| formula | symmetry | case | functional | density of states within about 0.4 eV of the Fermi level [states/eV per atom] | net spin moment of the cell [μB] | largest spin moment on one atom [μB] |
|---|---|---|---|---|---|---|
| Mo3VS5Se3 | Pm | neutral vanadium on the Se site (site 2 of 3), 24-atom host supercell | DFT-LDA | 0.273 | 0.000 | 0.000 |